Calculated properties

Task: estimate the PBEsol result for a neutral Zn vacancy (site 3 of 6) in MgZn6Se7 [R3m] (42-atom cell, from the pure elements).
Answer: formation energy 3.4 eV

Task: estimate the PBEsol+DMFT result for the point defect S_{Te}[0] in Cu2STe [I-42d] (32-atom host supercell).
Answer: largest lasting moment of a d shell in the paramagnet 0.020 μB and largest instantaneous moment of a d shell 0.448 μB